Computed values

[LDA] CoNi2Si6 (space group P-3m1), +1% biaxial strain in the (0001) plane: DOS near EF (about ±0.2 eV) = 0.206 states/eV per atom
[PBEsol] WMoO6 (space group P4/mmm) (remark: doubtful): DOS near EF (about ±0.2 eV) = 0.094 states/eV per atom
[PBEsol] Mn4C2AsCl (space group P-6m2): DOS near EF (about ±0.2 eV) = 0.679 states/eV per atom, spin polarization near the Fermi level = -39.86 %, maximum site-projected spin moment = 2.117 μB
[r2SCAN] SnSi2 (space group I4/mmm): DOS near EF (about ±0.2 eV) = 0.450 states/eV per atom, ΔE relative to Cm = 413.7 meV atom⁻¹
[rev-vdW-DF2] SnCdSeTe, 2D form, on the lattice of SnGeSeTe: DOS near EF (about ±0.2 eV) = 0.176 states/eV per atom
[r2SCAN] MnCoNi6 (space group P4/mmm): DOS near EF (about ±0.2 eV) = 0.688 states/eV per atom, spin polarization near the Fermi level = -56.30 %, maximum site-projected spin moment = 3.612 μB
[r2SCAN] Hf3MoN4 (space group Imm2), on the lattice of Hf3ZrN4: DOS near EF (about ±0.2 eV) = 0.428 states/eV per atom
[LAK] SrCaNb2O6 (space group P4/mmm): DOS near EF (about ±0.2 eV) = 0.262 states/eV per atom